{"compound": "sapphire (Al2O3)", "system": "substitutional nitrogen impurity at the oxygen site complexed with a substitutional zirconium impurity at the aluminum site, charge +1, spin 1/2, about C1 symmetry, nucleus: O with 4 Al at 1.85 to 2.02 Å, 2.62 Å from the atom with the most spin", "method": "DD-PBE0 on HSE06 geometries", "¹⁷O isotropic hyperfine coupling constant [MHz]": -16.4, "¹⁷O anisotropic HFCC A_aniso (A∥ = A_iso + 2A_aniso) [MHz]": -7.34, "¹⁷O quadrupole coupling constant [MHz]": 2.31, "integrated spin magnetization in the atom's Voronoi volume [electrons]": 0.041}
{"compound": "monoclinic HfO2", "space_group": "P21/c", "system": "Nb on Hf's site next to Si on Hf's site, charge 0, spin 1/2, about C1 symmetry, nucleus: O with 3 Hf at 2.11 to 2.24 Å and 1 Nb at 2.21 Å, 2.21 Å from the atom with the most spin", "method": "DD-PBE0 on HSE06 geometries", "¹⁷O isotropic hyperfine coupling constant [MHz]": 0.43, "¹⁷O anisotropic HFCC A_aniso (A∥ = A_iso + 2A_aniso) [MHz]": -3.97, "¹⁷O quadrupole coupling constant [MHz]": -1.07, "integrated spin magnetization in the atom's Voronoi volume [electrons]": 0.032}
{"compound": "HfZrO4", "space_group": "Pc", "system": "substitutional aluminum impurity at the hafnium site complexed with a substitutional aluminum impurity at the hafnium site, polar orthorhombic phase, Hf and Zr in alternate (001) planes, charge -1, spin 1/2, about C1 symmetry, nucleus: O with 1 Al at 1.86 Å, 1 Zr at 2.17 Å and 1 Hf at 2.26 Å, 2.86 Å from the atom with the most spin", "method": "r2SCAN on HSE06 geometries", "remark": "this charge is never the stable one; in a test radical the isotropic part was over 25% off the all-electron value", "¹⁷O isotropic hyperfine coupling constant [MHz]": -8.42, "¹⁷O anisotropic HFCC A_aniso (A∥ = A_iso + 2A_aniso) [MHz]": -6.94}
{"compound": "monoclinic Ga2O3", "system": "substitutional nitrogen impurity at the oxygen site complexed with a substitutional sulfur impurity at the oxygen site, charge 0, spin 1/2, on the O site with 3 Ga at a mean 1.91 Å and the O site with 3 Ga at a mean 1.87 Å, about C1 symmetry, nucleus: O with 3 Ga at 1.84 to 1.94 Å, 3.03 Å from the atom with the most spin", "method": "PBEsol on HSE06 geometries", "remark": "this charge is never the stable one", "¹⁷O isotropic hyperfine coupling constant [MHz]": -0.62, "¹⁷O anisotropic HFCC A_aniso (A∥ = A_iso + 2A_aniso) [MHz]": -4.10, "¹⁷O quadrupole coupling constant [MHz]": 6.27, "integrated spin magnetization in the atom's Voronoi volume [electrons]": 0.024}
{"compound": "alpha-quartz SiO2", "space_group": "P3_221", "system": "substitutional sulfur impurity at the oxygen site complexed with the hydrogen interstitial, charge 0, spin 1/2, about C1 symmetry, nucleus: O with 2 Si at 1.61 Å, 2.55 Å from the atom with the most spin", "method": "PBEsol on HSE06 geometries", "remark": "this charge is never the stable one", "¹⁷O isotropic hyperfine coupling constant [MHz]": -19.0, "¹⁷O anisotropic HFCC A_aniso (A∥ = A_iso + 2A_aniso) [MHz]": -2.51, "¹⁷O quadrupole coupling constant [MHz]": -5.18, "integrated spin magnetization in the atom's Voronoi volume [electrons]": 0.018}
{"compound": "rock salt MgO", "system": "substitutional nitrogen impurity at the oxygen site complexed with the hydrogen interstitial, charge +1, spin 1/2, about Cs symmetry, nucleus: O with 6 Mg at 2.07 to 2.16 Å, 2.93 Å from the atom with the most spin, mean of 2 alike", "method": "PBEsol on HSE06 geometries", "¹⁷O isotropic hyperfine coupling constant [MHz]": -4.69, "¹⁷O anisotropic HFCC A_aniso (A∥ = A_iso + 2A_aniso) [MHz]": -12.4, "¹⁷O quadrupole coupling constant [MHz]": -1.29, "integrated spin magnetization in the atom's Voronoi volume [electrons]": 0.078}
{"compound": "α-quartz GeO2", "system": "substitutional sulfur impurity at the oxygen site, charge +1, spin 1/2, about C1 symmetry, nucleus: O with 2 Ge at 1.72 to 1.77 Å, 3.09 Å from the atom with the most spin", "method": "DD-PBE0 on HSE06 geometries", "remark": "a lower, rearranged state exists", "¹⁷O isotropic hyperfine coupling constant [MHz]": 0.49, "¹⁷O anisotropic HFCC A_aniso (A∥ = A_iso + 2A_aniso) [MHz]": -2.37, "¹⁷O quadrupole coupling constant [MHz]": -8.01, "integrated spin magnetization in the atom's Voronoi volume [electrons]": 0.011}
{"compound": "zircon-type HfSiO4", "system": "substitutional titanium impurity at the hafnium site, charge +1, spin 1/2, about C1 symmetry, nucleus: O with 1 Si at 1.65 Å, 1 Ti at 2.08 Å and 1 Hf at 2.32 Å, 2.63 Å from the atom with the most spin", "method": "DD-PBE0 on HSE06 geometries", "¹⁷O isotropic hyperfine coupling constant [MHz]": -9.00, "¹⁷O anisotropic HFCC A_aniso (A∥ = A_iso + 2A_aniso) [MHz]": -4.08, "¹⁷O quadrupole coupling constant [MHz]": 4.14, "integrated spin magnetization in the atom's Voronoi volume [electrons]": 0.022}
{"compound": "monoclinic ZrO2", "system": "substitutional silicon impurity at the zirconium site complexed with a substitutional silicon impurity at the zirconium site, charge +1, spin 1/2, about C1 symmetry, nucleus: O with 1 O at 2.13 Å and 3 Zr at 2.16 to 2.21 Å, with the most spin", "method": "PBEsol on HSE06 geometries", "¹⁷O isotropic hyperfine coupling constant [MHz]": -52.4, "¹⁷O anisotropic HFCC A_aniso (A∥ = A_iso + 2A_aniso) [MHz]": -78.5, "¹⁷O quadrupole coupling constant [MHz]": -6.52, "integrated spin magnetization in the atom's Voronoi volume [electrons]": 0.501}
{"compound": "hexagonal La2O3", "system": "substitutional zinc impurity at the lanthanum site, charge +2, spin 3/2, about C3v symmetry, nucleus: O with 5 La at 2.69 to 2.77 Å and 3 O at 2.95 to 3.08 Å, with the most spin, mean of 3 alike", "method": "HSE06", "remark": "a lower, rearranged state exists; the ground state is unsure", "¹⁷O isotropic hyperfine coupling constant [MHz]": -13.2, "¹⁷O anisotropic HFCC A_aniso (A∥ = A_iso + 2A_aniso) [MHz]": -41.8, "¹⁷O quadrupole coupling constant [MHz]": -15.9, "asymmetry parameter of the electric-field-gradient (EFG) tensor": 0.02, "integrated spin magnetization in the atom's Voronoi volume [electrons]": 0.887, "s-projected spin magnetization within the atom's PAW sphere [electrons]": 0.012}
{"compound": "sinoite (Si2N2O)", "system": "substitutional vanadium impurity at the silicon site, charge 0, spin 1/2, about C1 symmetry, nucleus: O with 1 Si at 1.62 Å and 1 V at 1.75 Å, 1.75 Å from the atom with the most spin", "method": "HSE06", "¹⁷O isotropic hyperfine coupling constant [MHz]": 5.67, "¹⁷O anisotropic HFCC A_aniso (A∥ = A_iso + 2A_aniso) [MHz]": -3.43, "¹⁷O quadrupole coupling constant [MHz]": -3.06, "asymmetry parameter of the electric-field-gradient (EFG) tensor": 0.30, "integrated spin magnetization in the atom's Voronoi volume [electrons]": 0.007, "s-projected spin magnetization within the atom's PAW sphere [electrons]": -0.001}
{"compound": "cubic Y2O3", "space_group": "Ia-3", "system": "substitutional calcium impurity at the yttrium site complexed with a substitutional hafnium impurity at the yttrium site, charge +1, spin 1/2, on the Y site with 6 O at a mean 2.28 Å and the Y site with 6 O at a mean 2.28 Å, about C1 symmetry, nucleus: O with 3 Y at 2.24 to 2.29 Å and 1 Ca at 2.35 Å, 2.95 Å from the atom with the most spin", "method": "DD-PBE0 on HSE06 geometries", "¹⁷O isotropic hyperfine coupling constant [MHz]": -2.90, "¹⁷O anisotropic HFCC A_aniso (A∥ = A_iso + 2A_aniso) [MHz]": -4.26, "¹⁷O quadrupole coupling constant [MHz]": 0.81, "integrated spin magnetization in the atom's Voronoi volume [electrons]": 0.023}
{"compound": "wurtzite ZnO", "space_group": "P6_3mc", "system": "substitutional manganese impurity at the zinc site, charge 0, spin 5/2, about C3v symmetry, nucleus: O with 3 Zn at 1.96 to 1.97 Å and 1 Mn at 2.04 Å, 2.04 Å from the atom with the most spin", "method": "r2SCAN on HSE06 geometries", "remark": "in a test radical the isotropic part was over 25% off the all-electron value", "¹⁷O isotropic hyperfine coupling constant [MHz]": -9.01, "¹⁷O anisotropic HFCC A_aniso (A∥ = A_iso + 2A_aniso) [MHz]": -0.64}
{"compound": "rutile TiO2", "system": "substitutional tantalum impurity at the titanium site, charge 0, spin 1/2, about C2v symmetry, nucleus: O with 3 Ti at 1.86 to 2.03 Å, 2.03 Å from the atom with the most spin, mean of 2 alike, the higher in isotropic coupling's size of 2 such", "method": "PBEsol on HSE06 geometries", "remark": "the defect's images may have set the spin's place", "¹⁷O isotropic hyperfine coupling constant [MHz]": 3.93, "¹⁷O anisotropic HFCC A_aniso (A∥ = A_iso + 2A_aniso) [MHz]": -1.74, "integrated spin magnetization in the atom's Voronoi volume [electrons]": 0.010}